DFT results

Calculations on Li substituting for Bi (next to 6 Te) in Bi3Te2S in P-3m1 (1 in 18) with r2SCAN (remark: doubtful: it includes the strain energy of another functional's geometry) yield a substitution energy of -0.87 eV. With HSE06, we obtain for substitutional Au on the W site (AuW) in tetragonal CaWO4 (on 1 of 8 sublattice sites) a substitution energy of 14.89 eV. Calculations on Ti substituting for Ge in α-cristobalite GeO2 in P41212 (1 in 8) with HSE06 (remark: doubtful: it includes the strain energy of another functional's geometry) yield a substitution energy of -4.26 eV. With r2SCAN, we obtain for substitutional Mo on the Nb site (MoNb) (site 1 of 2) in triclinic Nb3Ni5Sb5 in P1, triclinic (on 1 of 6 sublattice sites) a substitution energy of 1.62 eV. Calculations on substitutional vanadium on the Ir site in cubic CrIr3 in Pm-3m, cubic (on 1 of 24 sublattice sites) with MACE-MPA-0 (machine-learned potential) yield a substitution energy of -0.24 eV. Calculations on substitutional As on the O site (AsO) (next to 1 Ru) in layered perovskite Sr2RuO4 in I4/mmm, tetragonal (on 1 of 20 sublattice sites) with r2SCAN yield a substitution energy of 5.92 eV. With PBEsol, we obtain for substitutional Sn on the Al site (SnAl) in cubic WFe4Al in F-43m, cubic (on 1 of 4 sublattice sites) a substitution energy of 1.10 eV. With r²SCAN+rVV10, we obtain for substitutional Li on the Ga site (LiGa) in Ta2GaC MAX phase (on 1 of 8 sublattice sites) a substitution energy of 1.29 eV. Calculations on Cu substituting for Fe in TiNbFe4 in F-43m (1 in 16) with PET-OMat-S (machine-learned potential) yield a substitution energy of 0.55 eV. With WC, we obtain for substitutional Se on the Te site (SeTe) in trigonal Pt2AuTe3 in P-3m1, trigonal (on 1 of 18 sublattice sites) (remark: doubtful: it includes the strain energy of another functional's geometry) a substitution energy of -0.11 eV. With PBEsol, we obtain for substitutional La on the Y site (LaY) in hexagonal Mg3Y3CuSi2 in P-62m, hexagonal (on 1 of 9 sublattice sites) a substitution energy of 0.35 eV. With HSE06, we obtain for substitutional Cu on the Fe site (CuFe) in tetragonal FeIn2O4 in I4_1/amd, tetragonal (on 1 of 4 sublattice sites) (remark: doubtful: it includes the strain energy of another functional's geometry) a substitution energy of 1.96 eV.